- CH3CH(CH3)NH adsorbed on Ni/Si-terminated NiSi(111): rev-vdW-DF2 net Bader charge on the adsorbate -0.64 e, work function change on adsorption (one adsorbate per 1.16 nm²) -0.66 eV, highest harmonic wavenumber of the adsorbate 3337 cm-1
- CH3N(CH2)CH2 adsorbate on Pt(111): rev-vdW-DF2 net Bader charge on the adsorbate 0.13 e, work function change on adsorption (one adsorbate per 1.29 nm²) -1.07 eV, highest harmonic wavenumber of the adsorbate 3051 cm-1
- atomic H adsorbed on Si(100)-(2×1), with one OH and one H on each dimer, and every OH on the same side of the row, coverage 0.85 per nm²: r2SCAN+rVV10 (remark: a bond of the surface opens; some Bader basins are ill defined) net Bader charge on the adsorbate -0.67 e
- Ta((CH3)3CNH)(NH3) adsorbed on N-terminated ε-TaN(10-11): rev-vdW-DF2 net Bader charge on the adsorbate 0.78 e, work function change on adsorption (one adsorbate per 1.12 nm²) -1.56 eV, highest harmonic wavenumber of the adsorbate 3432 cm-1
- Si-terminated C49-TiSi2(021) slab (cell edges a < c < b) with adsorbed CH3CH2C: rev-vdW-DF2 net Bader charge on the adsorbate -1.73 e, work function change on adsorption (one adsorbate per 1.36 nm²) -0.29 eV, highest harmonic wavenumber of the adsorbate 3006 cm-1
- CF3 adsorbed on Ir(111): rev-vdW-DF2 net Bader charge on the adsorbate -0.33 e, work function change on adsorption (one adsorbate per 1.03 nm²) 0.37 eV, highest harmonic wavenumber of the adsorbate 980 cm-1
- CH2C(O)CHCC(CC)CC adsorbate on Ru(10-11): rev-vdW-DF2 net Bader charge on the adsorbate -2.24 e, work function change on adsorption (one adsorbate per 1.59 nm²) -0.31 eV, highest harmonic wavenumber of the adsorbate 3060 cm-1
- AlCl3 adsorbed on chlorinated rutile TiO2(110), with 2.6 terminal Cl and 2.6 bridging Cl per nm², coverage 0.87 per nm², intact: r2SCAN+rVV10 net Bader charge on the adsorbate 0.14 e, vacuum level shift on adsorption 0.70 eV